{"compound": "cubic MgTiF6 (magnesium fluorotitanate)", "space_group": "Fm-3m", "system": "Au on the Mg site, 1 in every 8 substituted", "method": "PET-OMat-S+D3(BJ) (machine-learned potential)", "energy of substitution [eV]": 9.13}
{"compound": "monoclinic Al1 Ga1 Se3", "space_group": "C2/m", "method": "r²SCAN+D4", "remark": "doubtful: it includes the strain energy of another functional's geometry", "ΔHf [eV per atom]": -0.74}
{"compound": "tetragonal Ce1 Ni2 Si2", "space_group": "I4/mmm", "system": "(100)-oriented surface, 4.0 Å thick layer", "method": "PET-OMat-S (machine-learned potential)", "E_surf [J/m2]": 1.45}
{"compound": "cubic Co1 Mn1 Rh1 Si1", "space_group": "F-43m", "system": "(110)-oriented surface, 4.1 Å thick layer", "method": "HSE06", "remark": "doubtful: it includes the strain energy of another functional's geometry", "E_surf [J/m2]": 1.78}
{"compound": "monoclinic Mo9 Ni1 Si6", "space_group": "C2", "system": "neutral Si vacancy (next to 8 Mo and 2 Si), vs. pure elements, 32 atoms/cell", "method": "LDA", "remark": "doubtful: it includes the strain energy of another functional's geometry", "energy of formation [eV]": 2.64}
{"compound": "Ga1 Hg1 I1 Te1", "system": "Cd on the Ga site in a sheet, 1 in every 9 substituted", "method": "r²SCAN", "remark": "doubtful", "ionization potential [eV]": 5.47}
{"compound": "tetragonal Br4 S1 Tl6", "space_group": "P4/mnc", "system": "neutral Br vacancy, vs. pure elements, 44 atoms/cell", "method": "LDA", "remark": "doubtful: it includes the strain energy of another functional's geometry", "energy of formation [eV]": 3.43}
{"compound": "ordered SnS1.5Se0.5", "system": "Sb on the Se site in a sheet, 1 in every 6 substituted", "method": "HSE06", "remark": "doubtful", "ionization potential [eV]": 6.54}
{"compound": "hexagonal Ga3 Rh1 Sc3 Si2", "space_group": "P-62m", "system": "(10-10)-oriented surface, 5.7 Å thick layer", "method": "HSE06", "WF [eV]": 3.69}
{"compound": "hexagonal Ag1 Au1 Na2 Te2", "space_group": "P-6m2", "method": "MACE-MPA-0 (machine-learned potential)", "stiffness matrix element C44 [GPa]": 4.27, "isotropic Poisson ratio (VRH)": 0.361, "polycrystalline longitudinal elastic wave velocity vl [km s⁻¹]": 2.627, "transverse sound velocity vt of the polycrystalline aggregate [km s⁻¹]": 1.225, "Debye temperature (elastic) [K]": 135.9}
{"compound": "monoclinic C5 Ti3 V2", "space_group": "C2/m", "method": "WC", "cell volume per atom [Å3/atom]": 9.5}
{"compound": "monoclinic ordered Hf0.75Ti0.25S1.25Se0.75", "space_group": "Cm", "system": "two-dimensional crystal, 1L nanosheet", "method": "HSE06+D3(BJ)", "remark": "doubtful", "ionization potential [eV]": 6.45}
{"compound": "monoclinic C1 Nb6 P2", "space_group": "C2/m", "method": "r²SCAN", "cell volume per atom [Å3/atom]": 15.2}
{"compound": "trirutile-type nickel tantalate", "system": "(100)-oriented surface, 7.1 Å thick layer", "method": "r²SCAN", "highest spin magnetic moment among all atomic sites [μB]": 1.686}
{"compound": "ordered Hf0.5Zr0.5SSe", "system": "two-dimensional crystal", "method": "PBEsol", "ionization potential [eV]": 5.71}
{"compound": "U2N2S", "space_group": "P-3m1", "system": "neutral N vacancy, 30-atom cell", "method": "PBEsol", "mean density of states in a window of roughly ±0.4 eV centred on EF [states/eV per atom]": 1.831, "spin polarisation of the electronic states near the Fermi level [%]": 44.41, "net spin magnetisation per cell [μB]": 16.21, "highest spin magnetic moment among all atomic sites [μB]": 1.188}